Simulation summary

Within HISS, an O vacancy with 2 Al in place of Zr and Hf beside it near the interface of orthorhombic Hf0.5Zr0.5O2(100) on amorphous SiO2 (0.7 Å into the orthorhombic Hf0.5Zr0.5O2 from interface 1) (remark: one site in one model; one charge is only metastable; the same calculation in HSE06 missed its lab check) is found to have a (0/-1) charge transition level above the VBM of orthorhombic Hf0.5Zr0.5O2 of 6.76 eV.